First-principles data

- α-cristobalite SiO2(101) with a surface chlorine density of 4.9 nm⁻², etch step (*O)3SiCl + HCl(g) + H2O(g) → (*O)2SiCl2 + *OH + H2O(g) (HCl breaking the Si-O back bond, with H2O as the proton's relay), 1.63 nm² cell: HSE06-D3(BJ)//r²SCAN+rVV10 with a CCSD(T) cluster correction (remark: not checked against measurements) co-adsorption energy of both molecules before reaction (negative if bound) -0.54 eV, reaction energy (from the separated reactants to the separated products) 1.40 eV, reaction energy (from the separated reactants to the adsorbed products, before desorption) 1.03 eV
- Hf-doped In2O3 (Ia-3, 4.8×10²⁰ cm⁻³, 1.56% of In sites substituted), periodic array of neutral dopants, site beside 6 O, at the undoped r2SCAN lattice, site symmetry 2, no spin-orbit coupling: TASK on r²SCAN geometries (remark: not checked against measurements; another form is close in energy, and other methods may prefer it) Fermi level above the conduction band edge (undoped host with as many electrons in jellium) 0.761 eV
- amorphous Ga-Zn oxide (Ga:Zn = 1:2), O atom (bonded to 4 Zn; 3.33 Å from the defect) at an O vacancy with one H 3.9 Å away (charge -1; as H on metal; the missing O was bonded to 4 Zn; the metals nearest to the vacant site are Zn at 1.6 Å, Zn at 1.8 Å, Zn at 1.9 Å, Zn at 2.1 Å and Zn at 2.9 Å): LAK on r²SCAN geometries (remark: such values missed their lab check; a learned potential made the glass; it may ionize in a larger cell; metals trap two of the electrons, and in HSE06 such forms are almost never as stable as charge +1) quadrupole coupling C_Q of ¹⁷O 1.73 MHz
- cubic diamond (Fd-3m) with 3.12% substitution of C by Ga (dopant density 5.5×10²¹ cm⁻³), periodic array of neutral dopants, at the undoped r2SCAN lattice, no spin-orbit coupling: TASK on r²SCAN geometries (remark: not checked against measurements; its carriers are neither clearly free nor bound; the valence band edge is ill-defined) calculated mean energy of the impurity band in the gap (above the valence band edge) 0.17 eV, calculated bottom of the impurity band in the gap (above the valence band edge) -0.55 eV, calculated top of the impurity band in the gap (above the valence band edge) 0.95 eV, filling of the impurity band in the gap 59 %, share on Ga of the impurity band in the gap 20 %, share on Ga's neighbors of the impurity band in the gap 32 %
- reactant complex of the gas-phase protolysis Sc(MeCp)3 + CH3OH → Sc(CH3O)(MeCp)2 + MeCpH, singlet; MeCpH: 1-methylcyclopentadiene: r²SCAN-D4//ωB97X-D3(BJ) (remark: not checked against measurements) enthalpy at 298 K relative to the separated reactants -63.7 kJ/mol
- ordered AlSb0.75As0.25 in P-43m, copper dopant on an aluminum site, an ordered alloy: r²SCAN+rVV10 (remark: this charge state isn't settled) distance from the Cu atom to its nearest neighbour, As (charge 0) 2.37 Å, displacement of the Cu atom from the lattice site (charge 0) 0.15 Å
- (0001)-oriented AlN with OH (θ = 0.75) and H2O (θ = 0.25) preadsorbed on separate top Al atoms, plus HCl adsorbed at an areal density of 1.0 × 10¹⁴ cm⁻², removal of one surface atom as NH3(g), 1.00 nm² cell: HSE06//r²SCAN+rVV10 (remark: not checked against measurements; a rebuilt layer, which a real surface needn't reach; an upper bound; the polar slab has an unscreened field; the starting surface has a lower form) removal energy (at the easiest site found, with any ligands taken from the surface) 0.91 eV
- TaN in Fm-3m, free-standing (100) nanofilm (thickness 0.88 nm), 4 atomic layers, 300 K, current along [011]: RPBE on rescaled r²SCAN geometries (remark: not checked against measurements) ballistic conductance per width (Fermi level shifted by -0.2 eV) 16.5 G₀/nm, ballistic conductance per width (Fermi level shifted by -0.1 eV) 16.7 G₀/nm, ballistic conductance per width (Fermi level shifted by +0.1 eV) 17.3 G₀/nm, ballistic conductance per width (Fermi level shifted by +0.2 eV) 17.6 G₀/nm